Simulation summary

AlPt2HfLa [#119] was studied in r2SCAN meta-GGA, where its main component Vzz of the EFG tensor at Hf equals 16.3 ×10²¹ V/m². AlPdIrMn [#119] was studied in r2SCAN meta-GGA, where its main component Vzz of the EFG tensor at Ir equals 11.1 ×10²¹ V/m² and its electric field gradient asymmetry η at the iridium nucleus equals 0.00. Within r2SCAN meta-GGA, IrV2B2 [#58] is found to have a main component Vzz of the EFG tensor at Ir of 19.4 ×10²¹ V/m², an electric field gradient asymmetry η at the iridium nucleus of 0.09, an Ir NQCC (absolute value) of 382 MHz and a highest ν_NQR(Ir) of 191 MHz. Within r2SCAN meta-GGA, Al2Ir2Mg [#127] is found to have a main component Vzz of the EFG tensor at Ir of -33.0 ×10²¹ V/m² and an electric field gradient asymmetry η at the iridium nucleus of 0.17. AuYLaSi3 [#69] was studied in r2SCAN meta-GGA, where its main component Vzz of the EFG tensor at Au equals 8.57 ×10²¹ V/m², its electric field gradient asymmetry η at the gold nucleus equals 0.55, its Au NQCC (absolute value) equals 113 MHz and its highest ν_NQR(Au) equals 59.5 MHz. Au2AgMg2 [#127] was studied in r2SCAN meta-GGA, where its main component Vzz of the EFG tensor at Au equals 10.7 ×10²¹ V/m², its electric field gradient asymmetry η at the gold nucleus equals 0.84, its Au NQCC (absolute value) equals 141 MHz and its highest ν_NQR(Au) equals 78.4 MHz. Y2Au6Zn [P-3m1] was studied in r2SCAN meta-GGA, where its main component Vzz of the EFG tensor at Au equals -8.06 ×10²¹ V/m², its electric field gradient asymmetry η at the gold nucleus equals 0.14, its Au NQCC (absolute value) equals 107 MHz and its highest ν_NQR(Au) equals 53.5 MHz. Within r2SCAN meta-GGA, TlAuNa4 [#69] is found to have a main component Vzz of the EFG tensor at Au of -36.3 ×10²¹ V/m², an electric field gradient asymmetry η at the gold nucleus of 0.03, an Au NQCC (absolute value) of 480 MHz and a highest ν_NQR(Au) of 240 MHz. Within r2SCAN meta-GGA, AlAuSr [#129] is found to have a main component Vzz of the EFG tensor at Au of 2.51 ×10²¹ V/m² and an electric field gradient asymmetry η at the gold nucleus of 0.00. Sn3ScLa12 [#123] was studied in r2SCAN meta-GGA, where its main component Vzz of the EFG tensor at Sc equals -0.41 ×10²¹ V/m², its electric field gradient asymmetry η at the scandium nucleus equals 0.00, its Sc NQCC (absolute value) equals 2.19 MHz and its highest ν_NQR(Sc) equals 0.470 MHz. AlPt3Hf [#12] was studied in r2SCAN meta-GGA, where its main component Vzz of the EFG tensor at Hf equals 6.44 ×10²¹ V/m² and its Hf NQCC (absolute value) equals 525 MHz. Within r2SCAN meta-GGA, Sn4PtBa [#63] is found to have a main component Vzz of the EFG tensor at Pt of 4.04 ×10²¹ V/m² and an electric field gradient asymmetry η at the platinum nucleus of 0.26.